Calculated properties

crystal & symmetry & functional & magnetization M [Bohr magnetons per atom] \\
\hline
FeHgRb$_2$Br$_6$ & C2/m, No. 12 & r2SCAN+U+rVV10 & 0.00 \\
MoFeNiIr & I-4m2, No. 119 & r²SCAN & 0.68 \\
LaGd$_3$O$_4$Br$_4$ & Amm2, No. 38 & r2SCAN+rVV10 & 0.00 \\
Li2CeFeH8 & P2/m & r²SCAN & 0.00 \\